Calculated properties

Calculations on a neutral missing Al atom (site 6 of 7) in Al7P3As4 (space group P1) (28-atom simulation cell) with revTPSS (remark: doubtful) yield a net spin magnetic moment per cell of 0.246 μB and a largest local spin magnetic moment μ_spin of 0.249 μB.